Calculated properties

crystal & system & method & remark & result \\
\hline
Ge(100)-p(2×2) (clean, buckled dimers) & surface Ge atom (bonded to 3 Ge, and to N of the adsorbate; 0.5 Å below the adsorbate-free surface's top heavy atom; one of 2 alike) beside the adsorbed product of the step Ti(NMe2)4 → Ti(NMe2)3* + NMe2*, coverage 0.78 per nm² & r2SCAN on r2SCAN+rVV10 geometries & the product may have lower forms & net Bader charge of the germanium atom in the ground state 0.52 e; net Bader charge of the core-ionized germanium atom, core-hole charge included 0.27 e; range of initial-state Ge 3d5/2 core-level shifts among like atoms (max − min) 0.23 eV \\
C on O's site with added H near the interface of amorphous Al2O3 on amorphous InGa3Zn2O8 & 5.9 Å into the amorphous InGa3Zn2O8 from interface 1 & HSE06 & one site in one model; one charge is only metastable; the passivant doesn't stay bonded at the defect; includes a wider rearrangement of the stack; an unsure charge correction; this method missed its lab check & thermodynamic transition level ε(+5/+4) relative to the valence band maximum of amorphous InGa$_{3}$Zn$_{2}$O$_{8}$ 5.81 eV \\
hydrogenated amorphous silicon carbide (SiC:H) with 42% H (modelled as Si40C44H60) & reaction Si-Si + H2S → Si-SH + H-Si of one molecule with one Si-Si bond, at one 2.4 Å bond picked for a low transition state, with the attacked Si bonded to 3 C and 1 Si, and the leaving Si to 3 C and 1 Si at angles of 96°, 101° and 118° to the bond, before the molecule comes & r2SCAN+rVV10 & the glass is a bond-switching model & attacked-Si Bader charge 2.12 e; AIM charge on the departing silicon atom 2.00 e \\
bare Nb(110) & ordered monolayer of the phosphonic acid C8H19O3P (R-PO(OH)2 → RPO3H* + ½ H2, R = octyl), 4.34 molecules per nm², 1 per cell & r2SCAN+rVV10 on rev-vdW-DF2 geometries & this kind of calculation missed its lab check; such changes were mostly too negative & coating-induced work function change -2.51 eV \\